formula, space group, case, method, remark, average DOS within approximately ±0.2 eV of the Fermi level [states/eV per atom]
V₂Se₃, "C2/m, #12", +1.6% axial strain in the [010] direction, r2SCAN+D3(BJ), "doubtful: the average over energy may be far from the value at the Fermi level itself, and can even change the other way", 0.395
Ta7In, Cmmm, at 3 GPa, SCAN, -, 0.758